Simulation summary

ruthenium [P6₃/mmc], Cu–Cu solute pair (both atoms on Ru lattice sites), cell with 96 lattice sites, actual separation 4.31 Å, nominal site separation 4.27 Å, 3 mutual host neighbours
functional: r2SCAN
remark: this method missed its lab check on indium's pairs in Cu and Ag
binding energy (positive for attraction): 0.021 eV

fluorine-passivated α-Al₂O₃(0001) with 15.3 fluorine atoms per nm², ligand transfer F* + AlCl2(CH3) → Cl* + AlFCl(CH3), which hands Cl to a top Al atom (originally bonded to 3 O and 3 F), surface area of 1.37 nm² per cell
functional: RPBE//r2SCAN+rVV10
remark: not checked against measurements
energy of adsorption before the reaction step (negative if bound): 0.24 eV
reaction energy from the separated reactants to the separated products, in the surface's lowest form found: 1.07 eV

zirconium silicate [I4₁/amd], V_O–N_O center, charge +3, atom: O with 1 N at 1.56 Å, 1 Si at 1.72 Å and 1 Zr at 2.18 Å, 1.6 Å from the defect
functional: r2SCAN ΔSCF
remark: such values missed their lab check
O 1s core-level shift relative to the perfect crystal: 2.95 eV
O 1s initial-state CLS vs. defect-free bulk: 3.25 eV
final-state contribution to the O 1s core-level shift relative to the perfect crystal: -0.30 eV

amorphous In-Ga-Zn oxide (In:Ga:Zn = 3:2:1), In atom (bonded to 6 O at 2.10 to 2.29 Å), defect-free, quenched sample 3
functional: r2SCAN with semicore states
remark: such values missed their lab check, which had only other elements; a learned potential made the glass
nuclear quadrupole interaction constant C_Q(¹¹⁵In): -200 MHz

alpha-quartz GeO2 [P3121], P on O's site
functional: DD-RSH-CAM
remark: the host's gap may be too wide; this method missed its lab check
(+/3+) transition level below the conduction band: 3.90 eV

protolysis of Ti(CH₃CH(CH₃)O)4 by N₂H₄ in the gas phase, giving Ti(CH₃CH(CH₃)O)3(NH₂NH) and CH₃CH(CH₃)OH
functional: transition-state theory with Eckart tunneling on ωB97M-V//ωB97X-D3(BJ)
remark: this method missed its lab check on rates
log10 of the per-collision reaction probability at 100 °C in the high-pressure limit: -11.3
log10 of the per-collision reaction probability at 200 °C in the high-pressure limit: -10.2
log10 of the per-collision reaction probability at 300 °C in the high-pressure limit: -9.5
log10 of the per-collision reaction probability at 400 °C in the high-pressure limit: -8.9

OH⁻ etching of the Si-H bond of the SiH(CH₃)₂-H cluster (model for H-rich SiC or SiCO) in water, microsolvated by 3 extra waters, 1 mol/L etchant, associative route
functional: r2SCAN-D4/SMD//B3LYP-D4
remark: this method missed its lab check
ΔG of the reactant complex vs. separated reactants (25 °C): 26.8 kJ/mol
free energy of the Si–O bond-forming transition state TS1 relative to the isolated reactants at 25 °C: 70.0 kJ/mol
Gibbs free energy of the first intermediate (adduct) relative to the separated reactants at 25 °C: 65.6 kJ/mol
ΔG_TS2 relative to the free reactants (Si-H breaking, T = 25 °C): 72.4 kJ/mol
ΔG of the second intermediate vs. separated reactants (bond broken, new group bound to the center, 25 °C): 29.1 kJ/mol
relative Gibbs energy of the post-reaction complex (25 °C, separated reactants as zero): -71.9 kJ/mol

an O vacancy with added H near the interface of amorphous HfO2 on monolayer WS2, 1.1 Å into the amorphous HfO2 from interface 1
functional: TASK
remark: one site in one model; one charge is only metastable; the passivant doesn't stay bonded at the defect; includes a wider rearrangement of the stack; the same calculation in HSE06 missed its lab check
defect level (+3/+2) above the valence band edge of monolayer WS₂: 4.09 eV
defect level (+3/+1) above the valence band edge of monolayer WS₂: 1.89 eV

bare (10-10) face of GaN, F atom (bonded to Si, and to Ga of the surface; F-Si 1.76 Å, F-surface Ga 2.04 Å) of intact adsorbed SiF4, surface coverage 1.01 nm⁻²
functional: PBEsol ΔSCF on r2SCAN+rVV10 geometries
remark: not checked against measurements; partly dissociated, with a bond stretched by over 18%
F 1s binding energy shift relative to F bonded to Si in gas-phase SiF₄: -3.39 eV

amorphous In-Ga-Zn oxide (In:Ga:Zn = 1:4:1), O atom (bonded to 1 In, 1 Ga and 1 Zn; 3.85 Å from the defect) at an O vacancy (charge +2; the missing O was bonded to 1 In and 3 Ga; nearest metals Ga at 2.1 Å, Ga at 2.2 Å, Ga at 2.3 Å, In at 2.5 Å and Ga at 3.1 Å)
functional: HSE06 on r2SCAN geometries
remark: such values missed their lab check; a learned potential made the glass; includes a lasting rearrangement of the glass
C_Q(¹⁷O): 5.34 MHz

the gas-phase dissociation SnCl4(PH3)⁻ (in loosely held pieces) → SnCl3(PH3)⁻ (as loosely held pieces) + Cl
functional: ωB97M-V//ωB97X-D3(BJ)
remark: not checked against measurements
ΔE of dissociation at 0 K: 1.86 eV

corundum-type gallium oxide, La_Ga defect, charge state 0, optimized geometry with off-center La
functional: HSE06
smallest eigenvalue of the on-site force-constant matrix of La: 11.5 eV/Å²
intermediate principal on-site spring constant k_mid of lanthanum: 27.0 eV/Å²
on-site force constant of La along the stiffest direction: 27.0 eV/Å²